First-principles data

formula; functional; remark; dimerisation energy (per dimer, negative if bound) [eV]
gaseous GaF(OCH3)2; ωB97M-V//r2SCAN+rVV10; only r2SCAN+rVV10 has a lab check's verdict; -2.31
gaseous AlF2(C2H5); rev-vdW-DF2//r2SCAN+rVV10; only r2SCAN+rVV10 has a lab check's verdict; -1.84
gaseous InF(NMe2)2; rev-vdW-DF2//r2SCAN+rVV10; only r2SCAN+rVV10 has a lab check's verdict; -2.04